Computed values

B2 VRu (space group Pm-3m), Lu substituting for V, 25% Lu by DFT-PBEsol -> density of states within about 0.4 eV of the Fermi level 1.279 states/eV per atom
monoclinic Pt3Ti2S5Se5 (space group No. 8), 2D form, 2-layer stack by rVV10 (remark: doubtful: the cells may differ in a second way, such as a distortion that only some of them made, so their differences needn't come from the stated change) -> theoretical band gap 0.25 eV
LaRu2Si2N (space group I4/mmm), Ge substituting for Si, 10% Ge by DFT-r2SCAN -> lattice constant a 4.109 Å, lattice constant c 11.49 Å, mean distance from the doped site to its nearest neighbour 1.868 Å, change in volume per atom 0.859 %
monoclinic Ag2Pd7Ca3 (space group No. 12), neutral Ag_i, 36-atom supercell, referenced to the pure elements by DFT-HSE06 (remark: doubtful: it includes the strain energy of another functional's geometry) -> defect formation energy 0.97 eV
tetragonal Cu2BaSb2 (space group No. 129), (100) face, film thickness 4.6 Å by HISS -> density of states within about 0.2 eV of the Fermi level 0.320 states/eV per atom
tetragonal Ag3Ti2 (space group No. 129), (110) face, film thickness 4.7 Å by PBEsol+DMFT -> largest lasting moment of a d shell in the paramagnet 1.055 μB, largest instantaneous moment of a d shell 1.922 μB, mass enhancement of the quasiparticles 1.950
L12 Fe3Ge, Re_Ge, substitution level 1/8 by PBEsol+DMFT -> largest lasting moment of a d shell in the paramagnet 1.784 μB, largest instantaneous moment of a d shell 2.319 μB
trigonal Ga4Zn7Ag (space group No. 164), neutral V_Ag, 48-atom supercell by HSE12s -> density of states within about 0.4 eV of the Fermi level 0.282 states/eV per atom
trigonal VNb4TaC3 (space group No. 156), neutral Ta_V, 36-atom supercell by TM -> density of states within about 0.4 eV of the Fermi level 0.454 states/eV per atom
rhombohedral Zn4KP3 (space group No. 166), (11-20) face, film thickness 10.0 Å by r²SCAN+rVV10 -> ionization potential 4.36 eV
CuAl3 (space group P-3m1) by DFT (LDA) -> density of states within about 0.4 eV of the Fermi level 0.357 states/eV per atom
Sc2Se (space group P-3m1), I substituting for Se, 1 in 9 by MN15-L -> density of states within about 0.4 eV of the Fermi level 1.024 states/eV per atom